formula; space group; case; functional; remark; result
Y3AlH; Pm-3m; -; r2SCAN meta-GGA; -; magnetic moment 0.43 μB per atom
MnNi4O5; R-3m; -; r2SCAN+U; -; "largest atomic magnetic moment 4.18 Bohr magnetons; magnetization 0.00 T; energy gain of the FM state over the most stable alternative spin configuration -104.7 meV per magnetic atom"
TaAuO4; C2/c; -; HSE06 hybrid DFT; -; computed smallest direct band-gap energy E_g,dir 2.87 eV
NbW2GeSi5; I4mm; (001) surface; r2SCAN meta-GGA; -; surface energy γ 1.91 J m-2
GaZn3Mg2; P6_3/mmc; -; r2SCAN meta-GGA; -; magnetic moment 0.00 μB per atom
tetragonal BaO2; I4/mmm; -; HSE06 hybrid DFT; -; computed smallest direct band-gap energy E_g,dir 3.82 eV
Sn2Au2MgLu(001) surface; P-4m2; -; r2SCAN meta-GGA; -; surface energy γ 1.11 J m-2
GeSi2O6; P43212; -; r2SCAN meta-GGA; -; "mass density 2.89 g/cm3; energy relative to competing phases 36 meV atom⁻¹; atomization energy per atom 5.95 eV atom⁻¹"
Ta6Mg3O11; P-3m1; -; r2SCAN meta-GGA; -; "shear modulus 101 GPa; E 260 GPa"
FeLiSi2(210) surface; Fm-3m; spin polarisation off; r2SCAN meta-GGA; -; surface energy γ 1.00 J m-2
WTa2ZrTl2O11; P-1; -; Meep, on r2SCAN with the gap of HSE06; -; efficiency of one zone of a flat lens at a wavelength of 532 nm 69 %
CdAs2(110) surface; C222_1; -; r2SCAN meta-GGA; -; ionization potential 4.75 eV
ZnInGaAs2S; Cm; -; r2SCAN meta-GGA; -; volume per atom 23.6 Å³ per atom
MoTaBa2O6; P4/mmm; -; r2SCAN, for the best-conducting or the mean polarisation; -; "threshold energy for interband transitions to give ε″ = 1 (most conductive or averaged polarisation) 1.55 eV; lowest plasmon energy for the electric field along the most conductive direction or averaged over directions 0.82 eV"
YSiBr5; P2_1/m; -; r2SCAN meta-GGA; -; "mass density 3.31 g/cm3; energy relative to competing phases 76 meV atom⁻¹; atomization energy per atom 3.69 eV atom⁻¹"
Ir6Sr4O19; I23; wavelength: 633, thickness: 10; r2SCAN meta-GGA; -; "solar absorption efficiency of a flat surface 60 %; visible light transmittance of a film 10 nm thick 88 %; hyperbolic bandwidth 0.00 eV; reflectance contrast between polarisations at 633 nm 0 points; average 400–700 nm optical absorption per particle volume for a small spherical nanoparticle in water 20.6 μm² per μm³; average 700–1350 nm optical absorption per particle volume for a small spherical nanoparticle in water 17.1 μm² per μm³"
Y2Sb2B3N3Te6; P3; -; rev-vdW-DF2; -; volume per atom 25.1 Å³ per atom
FeCuSe2; P-42m; -; r2SCAN meta-GGA; -; incompressibility 36 GPa
IrPtBa2O6; C2/m; -; r2SCAN meta-GGA; -; computed smallest direct band-gap energy E_g,dir 0.38 eV
Ta7BiO19; P-6c2; -; HSE06 hybrid DFT; without LO-TO splitting; highest Γ-point phonon frequency 1010 cm⁻¹
V3TiO; P4/mmm; -; DFT (PBEsol); -; "shear modulus 93 GPa; E 246 GPa"
Al3CuSe; P-3m1; -; r2SCAN meta-GGA; -; E_f -0.34 eV atom⁻¹
Cs4ZnBeSn2Te8; Cc; -; r2SCAN meta-GGA; -; volume per atom 41.2 Å³ per atom
Ra2Pb; Pnma; (101) surface; r2SCAN meta-GGA; -; WF 2.51 eV